Compound	Space group	expt.	Method	Bulk modulus K [GPa]
Ag3 Hf1 Pd2	P4/mmm	-	DFT (r2SCAN)	138
Mg3 Si2 Te6	R-3	-	r2SCAN+rVV10	35
Co3 Fe1 Ga4	P4/mmm	-	DFT (r2SCAN)	159
Cd1 Cs1 P1	I4_1/acd	-	r2SCAN+rVV10	28
BeCl2	I41/acd	-	r2SCAN+rVV10	15
Ga1 Sc2 Si1	P2_1/m	-	DFT (r2SCAN)	95
reidite (ZrSiO4)	-	ZrSiO4 (phase not stated): bulk modulus = 228 GPa	DFT (PBEsol)	243
Cu1 Sn1 Ti1	P6_3mc	-	r2SCAN+rVV10	107
Hf1 Pt2 S6	P3m1	-	r2SCAN+rVV10	46
Ag4 Zn1	I4/m	-	DFT (r2SCAN)	105
B1 Cu1 Sc1 Se2 Ti1	P3m1	-	DFT (r2SCAN)	102
BaAu2S2	I41/amd	-	r2SCAN+rVV10	42
Cu2 Hg1 S2 Se2 Si1	C2	-	DFT (r2SCAN)	73
C1 Cl3 Y3	I4_132	-	DFT (r2SCAN)	58
C1 F2 Sc2	C2/m	-	DFT (r2SCAN)	84
ordered CaLaTe0.5Se1.5	R-3m	-	r2SCAN+rVV10	59